First-principles data

At the r²SCAN on HSE06 geometries level, the (Sc_Zr + Vac_O) complex in baddeleyite (zirconium(IV) oxide) (charge 0, spin 1/2, on the O site with 3 Zr at a mean 2.09 Å, about C1 symmetry, nucleus: Sc with 6 O at 2.06 to 2.22 Å, part of the defect, 4.16 Å from the atom with the most spin) (remark: not checked against measurements) shows a ⁴⁵Sc quadrupolar coupling constant C_Q of -29.2 MHz.
At the r²SCAN on HSE06 geometries level, the (Ga_Mg + Sc_Mg) complex in rock-salt magnesium monoxide (charge +1, spin 1/2, about C2v symmetry, nucleus: Sc with 6 O at 2.09 to 2.12 Å, part of the defect, 3.07 Å from the atom with the most spin) (remark: not checked against measurements; this charge is never the stable one) shows a ⁴⁵Sc quadrupolar coupling constant C_Q of -7.69 MHz.
According to DD-PBE0 on HSE06 geometries, the (Sc_Hf + Ta_Hf) complex in o-hafnium(IV) oxide (space group No. 29) (charge -1, spin 1/2, about C1 symmetry, nucleus: Sc with 7 O at 2.12 to 2.34 Å, part of the defect, 3.67 Å from the atom with the most spin) (remark: not checked against measurements; the electron may be partly the host's own) has a ⁴⁵Sc quadrupolar coupling constant C_Q of 10.9 MHz.
At the PBEsol on HSE06 geometries level, the (Sc_Al + N_i) complex in w-aluminium nitride (charge 0, spin 1/2, about Cs symmetry, nucleus: Sc with 6 N at 2.03 to 2.78 Å, part of the defect, 2.08 Å from the atom with the most spin) (remark: not checked against measurements; the sign means little, as η is near 1) shows a ⁴⁵Sc quadrupolar coupling constant C_Q of -24.9 MHz.